r2SCAN + SOC gives holes in CaTiS3 (Pnma) (remark: The undoped crystal's own electrons and holes change the coefficient by 10 μV/K or more up to 10¹⁸ per cm³ at 600 K and up to 10¹⁹ at 900 K, and the second set's often at heavier doping and lower temperature too. Those values, of which some even have their sign reversed, hang on the gap, and on giving electrons and holes the same relaxation time. r2SCAN usually makes a gap too narrow. HSE06 gives these bands a gap of 1.00 eV) a 900 K Seebeck coefficient when doped to 1e+18 carriers per cubic centimeter of -37 uV/K, a 900 K Seebeck coefficient when doped to 1e+19 carriers per cubic centimeter of 218 uV/K, a 900 K Seebeck coefficient when doped to 1e+20 carriers per cubic centimeter of 248 uV/K and a 900 K Seebeck coefficient when doped to 1e+21 carriers per cubic centimeter of 126 uV/K.